First-principles data

Compound; Symmetry; Case; Functional; Ionization energy [eV]
InGa2Al2As5; Cm; (010) surface, 8.2 Å film; DFT (PBE); 5.13